RPBE//r²SCAN+rVV10 gives the reaction H(g) → H(surface) on H-covered Si(100) at 3.4 H atoms/nm², starting from the clean p(2×2) buckled-dimer surface (lateral cell area of 1.18 nm²) (remark: r2SCAN+rVV10 missed its lab check on metals) an integral reaction energy at this coverage, averaged from zero coverage of -3.15 eV.
r²SCAN+rVV10 predicts that the reaction HF(g) → HF(surface, split or whole) on initially bare monoclinic HfO2 (-111) surface at a HF coverage of 0.8 nm⁻² (lateral cell area of 1.31 nm²) (remark: not checked against measurements; a rebuilt layer, which a real surface needn't reach) has an integral reaction energy at this coverage, averaged from zero coverage of -2.24 eV.
r²SCAN+rVV10 gives the reaction F(g) → F(surface) on initially bare NiAl(110), after adsorbing 13.0 F per nm² (0.92 nm² cell) (remark: this method missed its lab check; a rebuilt layer, which a real surface needn't reach) an integral reaction energy at this coverage, averaged from zero coverage of -5.34 eV.
RPBE//r²SCAN+rVV10 gives the reaction O(g) → O(surface) on rhodium (100) surface, bare before adsorption, with 13.9 × 10¹⁴ O atoms/cm² adsorbed (lateral cell area of 1.15 nm²) (remark: r2SCAN+rVV10 missed its lab check; a rebuilt layer, which a real surface needn't reach) an integral reaction energy at this coverage, averaged from zero coverage of -4.07 eV.
RPBE//r²SCAN+rVV10 predicts that the reaction Cl(g) → Cl(surface) on aluminum (110) surface, bare before adsorption, with 1.1 × 10¹⁴ Cl atoms/cm² adsorbed (lateral cell area of 0.90 nm²) (remark: r2SCAN+rVV10 missed its lab check) has an integral reaction energy at this coverage, averaged from zero coverage of -3.47 eV.
r²SCAN+rVV10 gives the reaction H(g) → H(surface) on rearranged form of bare C54-TiSi2(001), after adsorbing 11.5 H per nm² (lateral cell area of 1.57 nm²) (remark: not checked against measurements; a rebuilt layer, which a real surface needn't reach) an integral reaction energy at this coverage, averaged from zero coverage of -2.52 eV.
rev-vdW-DF2//r²SCAN+rVV10 predicts that the reaction 1/2 I2(g) → I(surface) on initially bare NiSi(010), in the setting Pnma, whose b is the shortest axis, after adsorbing 7.1 I per nm² (1.13 nm² cell) (remark: not checked against measurements; a rebuilt layer, which a real surface needn't reach; the starting surface has a lower form) has an integral reaction energy at this coverage, averaged from zero coverage of -1.44 eV and an average ΔE of reaction over the coverage range from 3.5 per nm² to the present coverage of -1.33 eV.
RPBE//r²SCAN+rVV10 gives the reaction HCl(g) → HCl(surface, split or whole) on OH/H2O-terminated GaN(0001) (3:1, one ligand on every top Ga) after HCl adsorption at 1.0 nm⁻² (lateral cell area of 1.05 nm²) (remark: not checked against measurements; the polar slab has an unscreened field; the starting surface has a lower form) an integral reaction energy at this coverage, averaged from zero coverage of -0.76 eV.
RPBE//r²SCAN+rVV10 predicts that the reaction O(surface) + Cl2(g) → 2 Cl(surface) + 1/2 O2(g) on initially clean w-ZnO(10-10) after exchanging 3.0 O per nm² for 2 Cl each (lateral cell area of 1.34 nm²) (remark: not checked against measurements; a rebuilt layer, which a real surface needn't reach) has an integral reaction energy at this coverage, averaged from zero coverage of -1.39 eV.
rev-vdW-DF2//r²SCAN+rVV10 gives the reaction N(g) → N(surface) on nickel (100) surface, bare before adsorption, with 12.5 × 10¹⁴ N atoms/cm² adsorbed (lateral cell area of 0.96 nm²) (remark: r2SCAN+rVV10 missed its lab check; a lower structure may exist; a rebuilt layer, which a real surface needn't reach; its electronic state is in doubt; the slab may be too thin) an integral reaction energy at this coverage, averaged from zero coverage of -5.67 eV.
rev-vdW-DF2//r²SCAN+rVV10 predicts that the reaction 1/2 O2(g) → O(surface) on O-covered RuAl(110) at a coverage of 16.0 O atoms/nm², starting from the clean surface (lateral cell area of 1.00 nm²) (remark: r2SCAN+rVV10 missed its lab check; a rebuilt layer, which a real surface needn't reach; r2SCAN+rVV10's magnetism here may be an artefact) has an integral reaction energy at this coverage, averaged from zero coverage of -3.88 eV and an average ΔE of reaction over the coverage range from 12.0 per nm² to the present coverage of -4.84 eV.
r²SCAN+rVV10 gives the reaction HCl(g) → HCl(surface, split or whole) on initially clean rutile SnO2(110) with 0.8 adsorbed HCl molecules per nm² (lateral cell area of 1.29 nm²) (remark: not checked against measurements; sensitive to the slab's thickness) an integral reaction energy at this coverage, averaged from zero coverage of -2.47 eV.